First-principles data

We ran LDA on monoclinic IrCo4 (space group C2/m) and found that its net magnetization is 0.99 Bohr magnetons per atom.
We ran GGA-PBEsol on tetragonal Fe6ScAlN (space group P4mm) (1 + 1 superlattice) and found that its net magnetization is 0.98 Bohr magnetons per atom.
When tetragonal Pt2NiGa (space group I4/mmm) is calculated with LDA, the net magnetization is 0.05 Bohr magnetons per atom.
We ran HSE06 on orthorhombic Fe6AlGa (space group Pmmn) (2 + 2 superlattice) (remark: doubtful: the cells may be in different spin or electronic states, so their differences needn't come from the stated change) and found that its net magnetization is 2.03 Bohr magnetons per atom.
When tetragonal EuLiTeF (space group P4/nmm) is calculated with HSE06, the net magnetization is 1.75 Bohr magnetons per atom.
We ran TM on orthorhombic CaCe3Se2S2 (space group Cmmm) (1 + 1 superlattice) and found that its net magnetization is 0.38 Bohr magnetons per atom.
When cubic MnCoPtAl (space group F-43m) is calculated with GGA-PBEsol, the net magnetization is 1.25 Bohr magnetons per atom.
When orthorhombic MgLaNdCoCd (space group Pmmm) (1 + 1 superlattice) is calculated with GGA-PBEsol, the net magnetization is 0.70 Bohr magnetons per atom.
When cubic FeCoPt6 (space group Fm-3m) (1 + 1 superlattice) is calculated with rVV10, the net magnetization is 0.90 Bohr magnetons per atom.
When monoclinic MnFe3PdNi (space group Pm) is calculated with r²SCAN, the net magnetization is 2.15 Bohr magnetons per atom.
When orthorhombic CoPt2NiAl4 (space group Pmmm) is calculated with r²SCAN, the net magnetization is 0.15 Bohr magnetons per atom.
We ran GGA-PBEsol on orthorhombic FeCo2Ni2Pt (space group Amm2) (1 + 1 superlattice) and found that its net magnetization is 1.24 Bohr magnetons per atom.
When tetragonal Nd2InTl (space group P4/mmm) is calculated with TASK, the net magnetization is 2.02 Bohr magnetons per atom.
When orthorhombic GdScCu4 (space group Pmna) (2 + 2 superlattice) is calculated with r²SCAN, the net magnetization is 1.25 Bohr magnetons per atom.
We ran r²SCAN on a freestanding sheet of Mn2SSe2 (two layers, parallel, Se over S) and found that its net magnetization is 1.60 Bohr magnetons per atom.
When FePtNi2 (space group I-4m2) is calculated with OFR2, the net magnetization is 1.15 Bohr magnetons per atom.
When Nb2Fe (space group I4/mmm) is calculated with GGA-PBEsol, the net magnetization is 0.24 Bohr magnetons per atom.
When trigonal NaCuMnTeSe (space group P3m1) (1 + 1 superlattice) is calculated with PBEsol0, the net magnetization is 1.00 Bohr magnetons per atom.
We ran GGA-PBEsol on orthorhombic Fe2CoPdNi4 (space group Pmma) (2 + 2 superlattice) and found that its net magnetization is 1.29 Bohr magnetons per atom.
When monoclinic Fe3CuBi2Sb2Te4 (space group Pm) (1 + 1 superlattice) is calculated with AM05 (remark: not the ground state), the net magnetization is 0.71 Bohr magnetons per atom.
We ran HISS on cubic TaFe4Zn (space group F-43m) and found that its net magnetization is 1.44 Bohr magnetons per atom.
We ran r²SCAN on tetragonal Rb2MnCl4 (space group I4/mmm) (remark: not the ground state) and found that its net magnetization is 0.71 Bohr magnetons per atom.
When cubic BaSrFeRuO6 (space group F-43m) (1 + 1 superlattice) is calculated with PBEsol+U (remark: not the ground state), the net magnetization is 0.72 Bohr magnetons per atom.
We ran r²SCAN on tetragonal MoWFe2Pt4 (space group P4/mmm) (2 + 2 superlattice) and found that its net magnetization is 0.91 Bohr magnetons per atom.